Simulation summary

Formula, Space group, System, Theory, Remark, Result
Cs2NaYbCl6, Fm-3m, "point defect Br_Cl, 1/24 substitution", PBEsol, -, DOS near E_F (about ±0.4 eV) 1.893 states/eV per atom
Sr3Al2Hf3O12, R3, "point defect V_O^0 (site 1 of 4), 40-atom host supercell", GW (G₀W₀@HSE06), -, calculated energy gap between occupied and unoccupied states 3.889 eV
Hf3ZrO, Pm-3m, -, HSE12s, -, DOS near E_F (about ±0.4 eV) 0.577 states/eV per atom
Ag2Cu7, R-3, -, PET-OMat-S (machine-learned potential), -, ΔE_f 0.1 eV/atom
ScNi2Cu4, I4/mmm, -, r2SCAN, -, atomic volume 13 A^3/atom
EuCoGe3, I4mm, -, r2SCAN, -, DOS near E_F (about ±0.2 eV) 0.714 states/eV per atom; spin polarization P close to the Fermi level 55.55 %; maximum local spin moment 6.399 μ_B
YPt3As(100), I4mm, 6.0 Å thick, HSE06, -, E_vac − E_F 4.3 eV
TaNbNi2Si2, Pmn21, -, WC, doubtful: it includes the strain energy of another functional's geometry, mixing enthalpy with respect to Pnma NbNiSi and Pnma TaNiSi -1.309 meV/atom